DFT results

Calculations on Mg₂ZrCu₄Ge in P4/mmm, tetragonal with DFT-PBEsol yield a bulk modulus K of 99 GPa.